First-principles data

Formula, Space group, Case, Functional, Remark, Result
MnTa₂, #139, -, PET-OMat-S (machine-learned potential), -, isotropic shear modulus μ (Hill approximation) 91.64 GPa; E_VRH 240.9 GPa; single-crystal elastic constant C11 358.7 GPa; single-crystal elastic constant C12 137.8 GPa; single-crystal elastic constant C13 160.3 GPa; single-crystal elastic constant C33 311.6 GPa
Ge6Si3C, R3m, -, PET-MAD-S 1.6 (machine-learned potential), -, isotropic shear modulus μ (Hill approximation) 50.78 GPa; E_VRH 126.8 GPa; single-crystal elastic constant C11 152.6 GPa; single-crystal elastic constant C12 51.35 GPa; single-crystal elastic constant C13 41.70 GPa; single-crystal elastic constant C33 183.0 GPa
Co₃MnNi₃V, #38, -, PET-OMat-S (machine-learned potential), -, isotropic shear modulus μ (Hill approximation) 103.5 GPa; E_VRH 258.7 GPa; Poisson's ratio νH in the Hill approximation 0.250; longitudinal wave velocity of the polycrystalline aggregate 6.017 km/s; transverse acoustic velocity vT in polycrystalline form 3.474 km/s; Debye temperature ΘD from the average sound velocity 514.7 K
AsCuTe₃, #36, -, MACE-MPA-0 (machine-learned potential), doubtful: the cell is unstable against strain in DFT, isotropic shear modulus μ (Hill approximation) 11.18 GPa; E_VRH 30.95 GPa; Poisson's ratio νH in the Hill approximation 0.384; longitudinal wave velocity of the polycrystalline aggregate 3.151 km/s; transverse acoustic velocity vT in polycrystalline form 1.366 km/s; Debye temperature ΘD from the average sound velocity 149.7 K
Sc4LiZnGa2, P4/mmm, -, SevenNet-0 (machine-learned potential), -, isotropic shear modulus μ (Hill approximation) 13.38 GPa; E_VRH 37.75 GPa; single-crystal elastic constant C11 95.24 GPa; single-crystal elastic constant C12 48.86 GPa; single-crystal elastic constant C13 67.49 GPa; single-crystal elastic constant C33 78.38 GPa
CdHg₂Te₄Zn, #160, -, vdW-DF2, -, isotropic shear modulus μ (Hill approximation) 10.56 GPa; E_VRH 28.18 GPa; single-crystal elastic constant C11 44.19 GPa; single-crystal elastic constant C12 21.15 GPa; single-crystal elastic constant C13 18.44 GPa; single-crystal elastic constant C33 50.83 GPa
Fe₅NiPdPt, #71, -, MACE-MPA-0 (machine-learned potential), -, isotropic shear modulus μ (Hill approximation) 59.76 GPa; E_VRH 159.9 GPa; highest zone-center phonon frequency of the computed cell 214.1 cm⁻¹; total energy with respect to the Amm2-ordered phase -0.104 meV atom⁻¹; Poisson's ratio νH in the Hill approximation 0.338; longitudinal wave velocity of the polycrystalline aggregate 4.878 km/s
Al₃Ga₂InP₆, #146, using the InGa₂Al₃As₆ cell parameters, PET-MAD-S 1.6+D3(BJ) (machine-learned potential), -, isotropic shear modulus μ (Hill approximation) 42.07 GPa; E_VRH 98.99 GPa; single-crystal elastic constant C11 113.5 GPa; single-crystal elastic constant C12 27.68 GPa; single-crystal elastic constant C13 13.13 GPa; single-crystal elastic constant C33 124.3 GPa